Relaxed structures from a DFT study of one Nb atom on free-standing monolayer 1T-SnS2 with two S vacancies, one in each face and as close as they can be

They can include metastable forms and reference structures, such as a clean host or a free molecule. Learned potentials proposed many of the starting structures, and made any amorphous part.

A slab (NbS30Sn16, net moment 1 μB), relaxed in r2SCAN+rVV10:
47
Lattice="14.6204 0 0 -7.3102 12.6617 0 0 0 17" pbc="T T F"
Sn 13.47 1.137 6.406
S 11.6 2.768 7.173
S 0.756 2.585 7.369
S 8.149 2.629 7.521
S -0.889 5.837 7.452
S 2.799 5.842 7.506
S 10.039 5.859 7.501
S -2.722 8.959 7.529
S 0.951 8.983 7.548
S -4.39 12.129 7.481
S 6.401 5.819 7.573
S 4.598 9.043 7.6
S 8.185 9.06 7.577
S 2.844 12.049 7.563
S -0.848 12.158 7.563
S 4.453 2.586 7.699
Sn 10.107 1.575 8.84
Sn -2.682 4.722 8.846
Sn 8.262 4.743 8.978
Sn 0.971 4.805 8.958
Sn -4.559 7.941 9.001
Sn -0.913 7.916 8.981
Sn 2.746 7.894 9.01
Sn -2.724 11.084 8.973
Sn 0.91 11.086 9.019
Sn -6.377 11.208 8.963
Sn 6.414 1.587 9.064
Sn 4.59 4.743 9.056
Sn 6.427 7.92 9.071
Nb -0.211 1.366 9.168
Sn 2.747 1.48 9.275
Sn 4.492 10.926 9.275
S 12.298 0.561 10.086
S -0.781 3.501 10.239
S 8.362 0.542 10.445
S 10.19 3.642 10.354
S -2.714 6.804 10.412
S -4.613 10.093 10.444
S 6.471 3.705 10.5
S 2.763 3.835 10.527
S 8.282 6.834 10.475
S 0.908 6.874 10.451
S 4.578 6.862 10.482
S -0.931 10.02 10.46
S 4.672 0.477 10.586
S 6.359 9.93 10.593
S 2.644 9.973 10.588

A slab (NbS30Sn16, net moment 1 μB), relaxed in r2SCAN+rVV10:
47
Lattice="14.6204 0 0 -7.3102 12.6617 0 0 0 17" pbc="T T F"
S 0.899 2.721 6.716
S -4.505 12.081 6.717
S -0.943 5.792 6.824
S 2.757 5.803 6.81
S 4.616 8.858 6.786
S -2.767 8.95 6.824
S 0.91 8.967 6.775
S -0.907 12.149 6.81
S 2.668 12.231 6.786
S 11.847 2.607 6.938
S 4.59 2.651 6.853
S 10.042 5.799 6.891
S 8.181 8.957 6.939
S 8.259 2.639 6.952
S 6.414 5.834 6.952
Sn 4.417 10.992 7.99
Sn 2.764 1.596 8.229
Sn -0.826 1.727 8.245
Sn -6.228 11.084 8.245
Sn 0.929 4.783 8.263
Sn -0.917 7.913 8.253
Sn 2.715 7.888 8.263
Sn -2.704 11.076 8.263
Sn 0.878 11.07 8.263
Sn 6.398 1.582 8.351
Sn 8.22 4.747 8.402
Sn -2.751 4.769 8.353
Sn 4.568 4.751 8.351
Sn -4.556 7.895 8.353
Sn 10.054 1.581 8.5
Sn 6.395 7.917 8.5
S 2.757 10.033 9.648
S 0.904 6.878 9.733
S -0.902 10.007 9.733
Nb 6.202 12.023 9.711
S 4.582 0.478 9.766
S 8.161 0.481 9.814
S 2.704 3.731 9.765
S 6.369 3.678 9.833
S -0.857 3.752 9.77
S 4.497 6.828 9.814
S -2.718 6.873 9.791
S -4.49 10.044 9.77
S 10.057 3.748 9.868
S 8.273 6.837 9.868
S 11.665 0.693 10.283
S 6.433 9.756 10.284

A slab (NbS30Sn16, net moment 3 μB), relaxed in r2SCAN+rVV10:
47
Lattice="14.6204 0 0 -7.3102 12.6617 0 0 0 17" pbc="T T F"
S 0.903 2.777 6.725
S -4.456 12.059 6.727
S 4.624 8.896 6.845
S 0.933 8.982 6.816
S 2.705 12.222 6.845
S 11.8 2.629 6.918
S -0.936 5.804 6.866
S 2.78 5.812 6.863
S 10.036 5.796 6.928
S 8.176 8.908 6.919
S -2.754 8.953 6.867
S -0.89 12.166 6.863
S 8.199 2.644 6.979
S 6.388 5.782 6.98
S 4.457 2.576 7.081
Sn -0.812 1.732 8.125
Sn 4.402 10.984 8.112
Sn -6.218 11.095 8.126
Sn 0.942 4.764 8.3
Sn -0.913 7.916 8.295
Sn 2.706 7.878 8.309
Sn -2.715 11.098 8.302
Sn 0.863 11.069 8.309
Sn 6.361 1.581 8.44
Sn 4.547 4.722 8.441
Sn 8.211 4.743 8.436
Sn -2.738 4.78 8.375
Sn -4.541 7.903 8.376
Sn 10.025 1.619 8.463
Sn 6.412 7.876 8.465
Sn 2.627 1.52 8.645
S 2.728 10.019 9.715
Nb 6.27 12.064 9.733
S 8.231 0.492 9.84
S -0.874 3.674 9.761
S -2.729 6.867 9.836
S 0.893 6.871 9.772
S 4.539 6.885 9.841
S -0.914 10.002 9.773
S -4.567 10.071 9.762
S 4.719 0.398 9.923
S 6.397 3.695 9.912
S 10.072 3.737 9.883
S 2.701 3.89 9.922
S 8.271 6.857 9.883
S 11.719 0.638 10.274
S 6.409 9.834 10.275

A slab (NbS30Sn16, net moment 3 μB), relaxed in r2SCAN+rVV10:
47
Lattice="14.6204 0 0 -7.3102 12.6617 0 0 0 17" pbc="T T F"
S 6.355 5.55 6.044
S 4.522 8.917 6.015
S 8.188 8.919 6.017
S -4.48 12.107 6.141
S 2.571 12.108 6.14
S -2.753 8.86 6.202
S 0.843 8.86 6.201
S -0.955 12.061 6.225
S 4.512 2.534 6.307
S 8.198 2.534 6.306
S 2.629 5.618 6.274
S 10.08 5.62 6.274
S -0.955 5.553 6.409
S 0.612 2.256 6.692
S 12.098 2.258 6.691
Sn 6.355 7.668 7.248
Sn -6.411 11.113 7.323
Sn 4.501 11.111 7.321
Sn 2.686 7.836 7.61
Sn 10.024 7.837 7.61
Sn 6.355 1.497 7.732
Sn 4.512 4.648 7.69
Sn 8.197 4.649 7.689
Sn -0.955 7.788 7.739
Sn -2.773 11 7.658
Sn 0.864 11 7.657
Nb 13.664 0.666 7.903
Sn 2.726 1.513 7.906
Sn 9.984 1.515 7.903
Sn 0.863 4.578 7.916
Sn 11.847 4.579 7.916
S 4.622 6.894 8.978
S 8.088 6.895 8.978
S -4.785 10.028 8.986
S 2.875 10.027 8.984
S -0.955 9.943 9.139
S 4.621 0.383 9.232
S 8.092 0.385 9.23
S 6.355 3.662 9.166
S -2.87 6.855 9.188
S 0.959 6.854 9.188
S 2.792 3.747 9.329
S 9.917 3.745 9.327
S 0.806 0.564 9.591
S 11.898 0.564 9.591
S -0.956 4.042 9.662
Sn -0.96 1.844 10.985

A slab (NbS30Sn16, net moment 3 μB), relaxed in r2SCAN+rVV10:
47
Lattice="14.6204 0 0 -7.3102 12.6617 0 0 0 17" pbc="T T F"
S 4.66 2.718 6.413
S 4.557 8.875 6.417
S -4.473 12.138 6.406
S 6.404 5.837 6.544
S -2.753 8.925 6.529
S 0.86 8.929 6.503
S -0.927 12.149 6.521
S 2.602 12.206 6.476
S 8.21 2.671 6.553
S -0.944 5.678 6.649
S 2.655 5.712 6.557
S 10.08 5.773 6.592
S 8.183 9.059 6.556
S 11.972 2.445 6.761
S 0.67 2.312 6.916
Sn 2.907 1.594 7.72
Sn 4.648 11.045 7.726
Nb 13.538 0.886 7.831
Sn 2.723 7.922 7.939
Sn -2.767 11.076 7.931
Sn 0.903 11.077 7.947
Sn 6.407 1.589 7.992
Sn 9.969 1.581 8.045
Sn 4.561 4.776 7.983
Sn 8.217 4.769 8.023
Sn -0.933 7.898 8.027
Sn 6.379 7.922 8.03
Sn 10.018 7.939 8.004
Sn 8.098 11.146 8.03
Sn 0.888 4.717 8.162
Sn 11.868 4.703 8.158
S 2.839 10.118 9.303
S 4.482 0.561 9.399
S 2.76 3.581 9.435
S 4.511 6.835 9.439
S -0.936 10.049 9.431
S -4.636 10.127 9.423
S 8.156 0.516 9.497
S 6.361 3.688 9.455
S -2.788 6.916 9.504
S 0.955 6.94 9.483
S 8.217 6.858 9.475
S 6.309 9.888 9.519
S 11.997 0.66 9.631
S 10.005 3.708 9.552
S -0.891 4.018 9.83
Sn -0.417 1.581 10.594

A slab (NbS30Sn16, net moment 3 μB), relaxed in r2SCAN+rVV10:
47
Lattice="14.6204 0 0 -7.3102 12.6617 0 0 0 17" pbc="T T F"
S 6.738 12.575 5.937
S -4.447 12.043 7.027
S 4.492 2.752 7.203
S 4.605 8.963 7.194
S 8.223 8.98 7.232
S -0.894 12.21 7.236
S 8.194 2.712 7.261
S 6.383 5.84 7.296
S 10.119 5.806 7.303
S -2.687 8.941 7.269
S 0.923 9.024 7.324
S 2.732 12.254 7.257
S 12.031 2.589 7.366
S 2.641 5.86 7.421
S -0.747 5.74 7.51
Nb 13.693 0.771 7.885
Sn 2.534 1.568 8.378
Sn 4.765 11.119 8.578
Sn 8.172 11.118 8.583
Sn -2.769 11.157 8.628
Sn 6.318 1.648 8.693
Sn 10.041 1.662 8.689
Sn 8.224 4.788 8.734
Sn -4.558 7.949 8.726
Sn 0.938 11.197 8.717
Sn -2.695 4.731 8.814
Sn 4.535 4.792 8.775
Sn 6.415 7.937 8.76
Sn -0.915 8.031 8.824
Sn 2.817 8.075 8.759
Sn 1 5.086 9.232
S 4.335 0.647 10.027
S -4.621 10.142 10.102
S 2.885 10.238 10.112
S 8.2 0.632 10.183
S 12.218 0.658 10.22
S 6.374 3.719 10.194
S 10.07 3.703 10.222
S -2.736 6.909 10.242
S 4.571 6.906 10.217
S 8.265 6.863 10.202
S 6.381 9.926 10.243
S -0.954 10.188 10.185
S 2.741 3.765 10.3
S 0.964 7.221 10.422
S -0.814 3.854 10.453
Sn -0.213 1.444 11.063

A slab (NbS30Sn16, net moment 3 μB), relaxed in r2SCAN+rVV10:
47
Lattice="14.6204 0 0 -7.3102 12.6617 0 0 0 17" pbc="T T F"
S 6.634 12.372 5.847
S -4.271 11.891 6.886
S 4.579 2.791 7.221
S 8.282 8.869 7.324
S -0.757 12.198 7.347
S -2.582 8.829 7.39
S 6.39 5.853 7.462
S 0.971 9.044 7.546
S 4.666 9.14 7.469
S 8.356 2.683 7.564
S 10.24 5.706 7.568
S 2.628 5.941 7.641
S 2.774 12.357 7.61
Nb 14.183 0.642 7.763
S -0.744 5.647 7.839
Sn 2.607 1.434 8.122
S 12.415 2.366 8.175
Sn -6.329 11 8.628
Sn -2.683 11.122 8.608
Sn 6.322 1.648 8.785
Sn 4.5 4.798 8.898
Sn 8.213 4.794 8.93
Sn -4.508 7.918 8.853
Sn 6.421 7.968 8.923
Sn 4.839 11.337 8.94
Sn -0.854 8.043 9.049
Sn 2.882 8.126 8.967
Sn 0.983 11.203 8.963
Sn 10.024 1.59 9.291
Sn -2.673 4.827 9.306
Sn 0.98 5.088 9.531
S 4.245 0.626 9.952
S -4.528 10.152 10.141
S 2.685 3.627 10.322
S 6.301 3.702 10.324
S 8.274 6.898 10.349
S -0.964 10.216 10.335
S 4.609 6.91 10.398
S 6.568 9.99 10.395
S 2.915 10.23 10.375
S 7.996 0.613 10.465
Sn 13.594 1.637 10.471
S -2.746 7.052 10.515
S 10 3.795 10.554
S 0.986 7.243 10.667
S -0.93 4.099 11.075
S 11.458 0.63 11.153

A slab (NbS30Sn16, net moment 3 μB), relaxed in r2SCAN+rVV10:
47
Lattice="14.6204 0 0 -7.3102 12.6617 0 0 0 17" pbc="T T F"
S 14.129 0.479 6.077
S -4.287 11.993 7.239
Nb 0.993 0.355 7.667
S 4.594 8.702 7.728
S 2.629 12.313 7.657
S 8.228 2.724 7.843
S 11.839 2.804 7.753
S 10.071 5.864 7.838
S -2.724 8.941 7.784
S 0.941 8.977 7.805
S -0.86 12.221 7.764
S 4.585 2.747 7.897
S -0.821 5.82 7.944
S 6.408 5.81 7.915
S 8.192 8.952 7.873
S 2.666 5.736 7.982
Sn 4.701 11.16 8.931
Sn 13.61 1.707 9.15
Sn -2.712 11.139 9.123
Sn 10.066 1.627 9.246
Sn 0.982 11.158 9.19
Sn 6.447 1.635 9.298
Sn -2.752 4.827 9.302
Sn -4.562 7.929 9.297
Sn -0.906 8.018 9.291
Sn 2.8 8.013 9.289
Sn 2.805 1.739 9.385
Sn 4.617 4.801 9.411
Sn 8.248 4.784 9.365
Sn 6.385 7.906 9.368
Sn 8.114 10.909 9.47
Sn 0.944 5.022 9.653
S 2.885 10.185 10.574
S 4.567 0.532 10.696
S 8.259 0.57 10.731
S 11.946 0.708 10.671
S -4.48 10.094 10.698
S -0.892 10.142 10.668
S -0.842 3.676 10.754
S 6.413 3.69 10.844
S 10.098 3.719 10.771
S -2.71 6.917 10.776
S 4.546 6.886 10.843
S 8.267 6.88 10.812
S 2.756 3.745 10.923
S 0.939 7.112 10.912
S 6.432 9.902 10.912

A slab (NbS30Sn16, net moment 3 μB), relaxed in r2SCAN+rVV10:
47
Lattice="14.6204 0 0 -7.3102 12.6617 0 0 0 17" pbc="T T F"
S 11.676 3.051 5.847
S 1.175 2.853 5.924
S 4.857 2.767 6.33
S -0.933 5.897 6.443
Sn 13.616 1.704 6.529
S 2.824 5.903 6.484
S 9.93 6.042 6.532
S 8.408 2.589 6.622
S 0.892 8.944 6.649
S 2.717 11.968 6.604
S -0.931 12.123 6.599
S 6.456 5.942 6.664
S -2.863 9.054 6.673
S -4.736 12.148 6.676
S 4.619 8.996 6.858
S 8.065 9.297 7.046
Sn 2.987 1.694 7.466
Sn 0.934 4.726 7.692
Sn 11.79 4.774 7.707
Sn 4.629 4.76 7.949
Sn 6.57 1.566 8.03
Sn 8.284 4.749 8.034
Sn 10.329 1.477 8.058
Sn -0.962 7.945 8.067
Sn 2.694 7.861 8.146
Sn 0.892 11.083 8.076
Sn -2.814 11.162 8.099
Sn 9.989 8.009 8.212
Sn 6.381 7.883 8.391
Sn 4.452 10.979 8.371
S -0.964 3.092 8.824
Sn 7.947 11.119 8.877
Nb 13.048 0.699 9.238
S 2.61 3.466 9.159
S 4.55 0.693 9.356
S 10.179 3.774 9.388
S 0.842 6.645 9.43
S -2.718 6.765 9.433
S 8.339 0.528 9.529
S 6.408 3.679 9.452
S -0.956 10.052 9.536
S 4.446 6.648 9.609
S 8.276 6.753 9.651
S 2.602 9.921 9.676
S -4.511 10.089 9.776
S 6.255 9.642 10.114
S 12.122 0.44 11.153

A slab (NbS30Sn16, net moment 1 μB), relaxed in r2SCAN+rVV10:
47
Lattice="14.6204 0 0 -7.3102 12.6617 0 0 0 17" pbc="T T F"
Sn 5.077 12.59 6.498
S 4.798 2.755 7.062
S 2.738 5.796 7.211
S -4.463 12.101 7.179
S 2.616 12.372 7.198
S -0.846 5.834 7.252
S 6.471 5.915 7.335
S 4.586 8.939 7.345
S -2.745 8.987 7.299
S 0.925 9 7.286
S -0.834 12.183 7.268
S 0.79 2.272 7.42
S 8.343 2.739 7.374
S 9.994 5.965 7.354
S 8.15 9.253 7.488
S 12.122 2.408 7.607
Sn 3.01 1.639 8.303
Sn 6.49 1.644 8.707
Sn 0.926 4.738 8.667
Sn 4.601 4.812 8.688
Sn -0.906 7.927 8.743
Sn 2.741 7.908 8.724
Sn -2.709 11.119 8.697
Sn 8.244 4.821 8.846
Sn -2.795 4.862 8.831
Sn -4.601 8.048 8.83
Sn 0.926 11.087 8.772
Sn 6.398 7.956 8.872
Sn 10.054 1.636 9
Sn 4.725 11.028 9.023
Nb -0.867 1.553 9.137
Sn -6.442 11.307 9.051
S 2.74 3.582 10.019
S 4.524 0.637 10.074
S -0.826 3.596 10.216
S 6.35 3.717 10.2
S 4.51 6.834 10.234
S 0.934 6.852 10.182
S -0.908 10.056 10.202
S 2.755 10.053 10.223
S 8.158 0.525 10.282
S 8.238 6.925 10.311
S -2.744 6.988 10.262
S -4.515 10.161 10.292
S 9.969 3.757 10.395
S 12.007 0.552 10.454
S 6.371 9.892 10.502

A slab (NbS30Sn16, net moment 3 μB), relaxed in r2SCAN+rVV10:
47
Lattice="14.6204 0 0 -7.3102 12.6617 0 0 0 17" pbc="T T F"
Sn 13.457 1.147 6.407
S 11.583 2.778 7.168
S 0.737 2.599 7.368
S -0.906 5.849 7.445
S 8.131 2.642 7.515
S 2.783 5.855 7.5
S 10.022 5.871 7.493
S -2.74 8.973 7.522
S 0.933 8.996 7.542
S -4.411 12.141 7.479
S 6.383 5.834 7.566
S 4.581 9.061 7.6
S 8.166 9.077 7.575
S 2.827 12.06 7.564
S -0.867 12.172 7.559
S 4.436 2.599 7.695
Sn 10.088 1.588 8.836
Sn -2.699 4.733 8.839
Sn 0.955 4.818 8.952
Sn 8.245 4.756 8.97
Sn -0.931 7.928 8.973
Sn 2.728 7.906 9.005
Sn -4.577 7.953 8.993
Sn -2.743 11.097 8.968
Sn 0.89 11.098 9.015
Sn -6.394 11.22 8.969
Sn 6.396 1.601 9.059
Sn 4.573 4.756 9.051
Sn 6.409 7.933 9.067
Nb -0.227 1.379 9.17
Sn 2.729 1.496 9.273
Sn 4.472 10.94 9.281
S 12.282 0.576 10.083
S -0.796 3.515 10.237
S 10.173 3.656 10.348
S 8.343 0.555 10.441
S -2.732 6.817 10.404
S 0.889 6.886 10.444
S -4.629 10.102 10.442
S 6.455 3.719 10.495
S 2.747 3.849 10.522
S 8.265 6.845 10.468
S 4.56 6.876 10.477
S -0.95 10.032 10.454
S 4.654 0.49 10.582
S 6.343 9.941 10.593
S 2.622 9.982 10.586

A slab (NbS30Sn16, net moment 3 μB), relaxed in r2SCAN+rVV10:
47
Lattice="14.6204 0 0 -7.3102 12.6617 0 0 0 17" pbc="T T F"
Sn 13.496 1.746 6.016
S 11.594 2.847 7.338
S 0.864 2.634 7.412
S 6.415 12.243 7.416
S -0.893 5.946 7.672
S 2.67 12.114 7.675
S 8.202 2.595 7.811
S 2.93 5.846 7.772
S 10.117 5.912 7.81
S 4.665 8.852 7.774
S 0.96 8.988 7.835
S 6.484 5.798 7.862
S 4.496 2.522 8.015
S -2.708 9.105 8.021
S 8.324 9.157 8.017
S -0.974 12.105 8.022
Nb -0.101 1.159 9.102
Sn 10.223 1.541 9.086
Sn -2.581 4.691 9.084
Sn 1.004 4.772 9.099
Sn 4.633 11.056 9.105
Sn 8.351 4.72 9.26
Sn 4.66 4.75 9.344
Sn -0.817 7.886 9.309
Sn 2.835 7.905 9.271
Sn 6.479 7.9 9.345
Sn 1.026 11.077 9.312
Sn 6.49 1.591 9.389
Sn -4.491 7.897 9.389
Sn 2.745 1.657 9.678
Sn 8.2 11.105 9.682
Sn -2.509 10.991 9.753
S 12.359 0.601 10.315
S -0.699 3.313 10.311
S 10.285 3.604 10.59
S 8.436 0.531 10.728
S -2.599 6.742 10.725
S 1.013 6.828 10.695
S 2.856 10.019 10.699
S 6.524 3.698 10.798
S 8.323 6.811 10.799
S 4.651 6.855 10.778
S 2.848 3.825 10.862
S 6.374 9.931 10.865
S 4.633 0.542 10.983
S -0.675 9.931 10.957
S -4.51 10.028 10.984

A slab (NbS30Sn16, net moment 5 μB), relaxed in r2SCAN+rVV10:
47
Lattice="14.6204 0 0 -7.3102 12.6617 0 0 0 17" pbc="T T F"
Sn 5.062 12.457 6.484
S 4.798 2.781 7.075
S -0.925 5.806 7.25
S 2.753 5.811 7.224
S -4.455 12.146 7.18
S 2.572 12.323 7.195
S 8.333 2.729 7.333
S 6.464 5.944 7.313
S 10.06 5.917 7.328
S -2.744 8.992 7.289
S 0.921 8.993 7.265
S -0.84 12.177 7.26
S 12.051 2.321 7.448
S 0.831 2.352 7.41
S 4.589 9.014 7.357
S 8.162 9.261 7.458
Sn 3.013 1.681 8.339
Sn 6.488 1.649 8.696
Sn 0.932 4.697 8.685
Sn 4.615 4.833 8.696
Sn -0.893 7.924 8.724
Sn 2.757 7.928 8.706
Sn -2.707 11.132 8.689
Sn -2.731 4.844 8.82
Sn 8.252 4.833 8.779
Sn -4.582 8.037 8.803
Sn 6.386 8.008 8.847
Sn 0.92 11.08 8.765
Sn 10.05 1.607 8.936
Nb 13.711 1.405 8.951
Sn -6.418 11.314 9.001
Sn 4.721 11.157 9.161
S 4.539 0.636 10.08
S -0.866 3.516 10.117
S 2.82 3.605 10.064
S 6.403 3.736 10.181
S -2.718 6.943 10.242
S 0.938 6.857 10.158
S 4.537 6.856 10.223
S -0.913 10.052 10.19
S 2.724 10.051 10.231
S 8.154 0.542 10.259
S 10.06 3.78 10.288
S 8.251 6.936 10.26
S -4.512 10.159 10.267
S 11.851 0.633 10.509
S 6.389 9.924 10.516

A slab (NbS30Sn16, net moment 3 μB), relaxed in r2SCAN+rVV10:
47
Lattice="14.6204 0 0 -7.3102 12.6617 0 0 0 17" pbc="T T F"
S -4.19 12.143 6.499
S 8.321 8.992 6.814
S 0.844 2.688 7.026
S 4.638 2.68 6.965
S -2.705 8.886 6.951
S 4.457 8.909 6.963
S -0.78 12.144 6.963
S -0.954 5.747 7.116
S 2.741 5.787 7.134
S 10.041 5.758 7.143
S 0.929 8.964 7.071
S 8.281 2.638 7.158
S 6.378 5.66 7.187
S 2.683 12.251 7.208
S 11.951 2.522 7.411
Nb 6.375 9.832 7.953
Sn -6.034 11.564 8.009
Sn 2.77 1.591 8.21
Sn -2.649 11.072 8.273
Sn 6.388 1.56 8.514
Sn -0.915 7.893 8.504
Sn -4.583 7.963 8.452
Sn 4.495 4.622 8.597
Sn 0.888 4.703 8.554
Sn 8.24 4.672 8.638
Sn 2.714 7.904 8.56
Sn 0.885 11.079 8.556
Sn 11.868 4.759 8.662
Sn 9.986 1.633 8.781
Sn 4.349 11.43 8.909
Sn 6.365 7.406 8.961
Sn -0.879 1.593 9.08
S -4.607 10.25 9.677
S 4.509 0.465 9.81
S -0.973 10.035 9.922
S 2.683 3.528 9.976
S 0.901 6.859 10.004
S -2.799 6.967 9.996
S 8.07 0.507 10.08
S 6.339 3.622 10.058
S 2.669 9.992 10.076
S 10.009 3.749 10.177
S -0.921 3.901 10.215
S 4.395 6.674 10.187
S 8.382 6.792 10.156
S 6.599 10.03 10.195
S 11.547 0.629 10.501

A slab (NbS30Sn16, net moment 3 μB), relaxed in r2SCAN+rVV10:
47
Lattice="14.6204 0 0 -7.3102 12.6617 0 0 0 17" pbc="T T F"
S -4.458 11.997 5.785
S -0.892 12.213 6.024
S 2.679 12.274 6.029
S 4.561 2.837 6.107
S 8.143 2.801 6.109
S -2.671 8.87 6.11
S 8.203 8.884 6.141
S 0.91 8.951 6.184
S 4.582 8.983 6.167
S 10.125 5.75 6.287
S 6.359 5.917 6.308
S 2.615 5.828 6.407
S -0.769 5.615 6.511
S 12.053 2.494 6.642
Sn 2.568 1.69 7.328
Sn -6.24 11.099 7.26
Sn -2.743 11.12 7.408
Sn 4.491 11.173 7.358
Sn 6.302 1.668 7.534
Sn 9.922 1.761 7.484
Sn 0.875 11.142 7.518
Sn -4.535 7.906 7.633
Sn 8.193 4.835 7.723
Sn -0.931 7.968 7.708
Sn 2.768 8.023 7.699
Sn 4.528 4.823 7.753
Sn 6.41 7.985 7.813
Sn 11.891 4.656 7.882
Sn 0.943 5.029 8.273
S 4.409 0.592 8.839
S -4.559 10.123 8.908
S 8.225 0.601 8.967
S -0.963 10.187 9.008
S 2.765 10.229 8.984
S 6.361 3.695 9.128
S 9.941 3.678 9.216
S -2.763 6.949 9.175
S 4.515 6.932 9.217
S 8.299 6.884 9.196
Nb 6.474 12.081 9.218
S 2.762 3.773 9.287
S 0.939 7.229 9.357
S -0.929 4.085 9.645
S 6.429 9.843 9.656
S 11.938 0.547 10.055
S 0.929 0.575 10.151
Sn -0.913 1.987 11.215

A slab (NbS30Sn16, net moment 3 μB), relaxed in r2SCAN+rVV10:
47
Lattice="14.6204 0 0 -7.3102 12.6617 0 0 0 17" pbc="T T F"
S 4.36 8.82 6.035
S 8.347 8.821 6.036
S -4.431 12.185 6.23
S 2.519 12.185 6.23
S -2.73 8.871 6.32
S 0.817 8.871 6.319
S 2.621 5.581 6.399
S 10.087 5.582 6.399
S -0.956 12.102 6.374
S 4.526 2.615 6.461
S 8.182 2.615 6.461
S -0.957 5.554 6.491
S 6.354 5.865 6.506
S 0.61 2.236 6.752
S 12.098 2.236 6.752
Sn 4.45 10.966 7.261
Sn 8.259 10.967 7.26
Sn 2.709 7.827 7.698
Sn 9.998 7.827 7.698
Nb 13.664 0.568 7.81
Sn -0.956 7.82 7.836
Sn -2.771 10.997 7.774
Sn 0.859 10.997 7.774
Sn 2.724 1.516 7.924
Sn 6.354 1.533 7.899
Sn 9.984 1.517 7.923
Sn 4.538 4.73 7.905
Sn 8.17 4.73 7.905
Sn 0.863 4.637 8.008
Sn 11.845 4.639 8.008
Sn 6.354 8.036 7.964
S -4.806 10.056 9.057
S 2.894 10.055 9.057
S 4.529 0.41 9.331
S 8.18 0.411 9.331
S 4.383 6.791 9.318
S 8.325 6.792 9.318
S -2.835 6.887 9.28
S 0.922 6.886 9.28
S -0.956 9.975 9.272
S 2.7 3.611 9.409
S 6.354 3.634 9.377
S 10.007 3.611 9.409
S 0.735 0.462 9.529
S 11.972 0.462 9.529
S -0.956 4.033 9.712
Sn -0.957 1.796 10.965

A slab (NbS30Sn16, net moment 3 μB), relaxed in r2SCAN+rVV10:
47
Lattice="14.6204 0 0 -7.3102 12.6617 0 0 0 17" pbc="T T F"
S 8.027 2.72 6.337
S 2.639 5.796 6.404
S 6.334 5.87 6.428
S 0.828 8.952 6.439
S 4.524 9.033 6.43
S 2.562 12.186 6.358
S 0.71 2.429 6.534
S 4.404 2.595 6.505
S -0.972 5.74 6.476
S 9.989 5.814 6.465
S -2.819 8.956 6.507
S 8.14 9.064 6.502
S -4.524 12.143 6.469
S -1.005 12.142 6.489
S 12.027 2.254 6.833
Sn 9.744 1.61 7.688
Sn 4.502 4.762 7.844
Sn 6.242 1.585 7.937
Sn 0.872 4.717 7.888
Sn 8.129 4.787 7.893
Sn -0.981 7.899 7.941
Sn 2.687 7.95 7.88
Sn 0.852 11.079 7.886
Sn 4.642 11.153 7.887
Sn 2.561 1.494 8.014
Sn 11.771 4.742 7.954
Sn 6.318 7.949 7.951
Sn 9.96 7.96 7.958
Sn -2.816 11.095 7.973
Sn 8.076 11.173 7.988
Nb 13.771 1.191 8.1
S 9.915 3.57 9.327
S 6.325 3.713 9.347
S 4.47 6.839 9.337
S 2.75 10.121 9.313
S 8.193 0.565 9.353
S -0.774 3.428 9.374
S 2.697 3.779 9.404
S 8.17 6.83 9.389
S -2.826 6.863 9.42
S 0.866 6.86 9.354
S -0.964 10.014 9.393
S -4.694 10.105 9.427
S 4.545 0.528 9.484
S 6.314 9.862 9.508
S 13.228 0.443 10.186
Sn 0.822 1.767 10.663

A slab (NbS30Sn16, net moment 3 μB), relaxed in r2SCAN+rVV10:
47
Lattice="14.6204 0 0 -7.3102 12.6617 0 0 0 17" pbc="T T F"
Sn 13.542 1.725 6.035
S 11.604 2.843 7.289
S 0.922 2.522 7.471
S 6.541 12.254 7.47
S -0.823 5.799 7.591
S 0.983 8.975 7.624
S 2.83 12.127 7.592
S 8.193 2.643 7.721
S 2.862 5.782 7.669
S 6.458 5.814 7.728
S 10.072 5.897 7.72
S -2.736 8.847 7.683
S 4.688 8.943 7.669
S -0.765 12.26 7.683
S 4.462 2.52 7.944
S 8.313 9.188 7.943
Sn 10.17 1.57 8.993
Sn -2.631 4.721 8.992
Sn -2.829 11.176 9.037
Sn 1.003 4.772 9.076
Sn 2.803 7.924 9.101
Sn -0.873 7.95 9.096
Sn 0.943 11.095 9.096
Sn 4.633 11.06 9.075
Nb -0.018 1.111 9.19
Sn 8.323 4.737 9.165
Sn 4.665 4.753 9.226
Sn 6.48 7.897 9.226
Sn 6.485 1.566 9.303
Sn -4.47 7.915 9.302
Sn 2.895 1.628 9.74
Sn -6.319 10.993 9.739
S 12.377 0.588 10.247
S -0.677 3.301 10.247
S 10.286 3.604 10.509
S 0.952 6.882 10.539
S 2.781 10.048 10.539
S -0.948 10.09 10.495
S 8.474 0.52 10.602
S -2.569 6.715 10.601
S 4.615 6.878 10.626
S 6.527 3.727 10.681
S 8.3 6.798 10.681
S 2.806 3.91 10.77
S 6.281 9.929 10.769
S 4.799 0.633 10.965
S -4.506 9.841 10.964

A slab (NbS30Sn16, net moment 3 μB), relaxed in r2SCAN+rVV10:
47
Lattice="14.6204 0 0 -7.3102 12.6617 0 0 0 17" pbc="T T F"
Sn 13.348 1.757 5.78
S 0.87 2.581 6.914
S 6.345 12.131 6.863
S -4.428 12.007 7.341
S 11.555 2.839 7.359
S 7.892 2.8 7.642
S 2.661 12.153 7.713
Nb 0.923 0.431 7.778
S -0.841 5.888 7.789
S 9.987 5.865 7.827
S -2.801 8.914 7.806
S -0.953 12.215 7.782
S 0.93 8.998 7.875
S 4.382 2.723 8.012
S 2.675 5.837 8.039
S 6.281 5.928 7.995
S 8.133 9.01 8.098
S 4.593 9.137 8.166
Sn 9.796 1.695 8.724
Sn -2.665 4.689 9.119
Sn -2.813 11.101 9.187
Sn 0.868 11.15 9.248
Sn 6.289 1.613 9.298
Sn 8.187 4.788 9.292
Sn -0.974 7.983 9.28
Sn 10.041 7.878 9.369
Sn 4.536 4.813 9.484
Sn 0.827 4.953 9.529
Sn 2.716 8.037 9.471
Sn 2.698 1.7 9.632
Sn 6.363 7.934 9.597
Sn 8.129 10.955 9.746
Sn 4.563 11.28 9.677
S -0.872 3.466 10.357
S 10.145 3.469 10.488
S 8.265 0.648 10.592
S -2.731 6.765 10.715
S -0.996 10.114 10.693
S 4.543 0.523 10.828
S 6.415 3.685 10.816
S 8.276 6.745 10.892
S 0.813 7.012 10.899
S -4.483 9.997 10.862
S 2.57 10.128 10.897
S 2.655 3.813 10.973
S 4.491 6.877 10.98
S 6.458 9.856 11.22
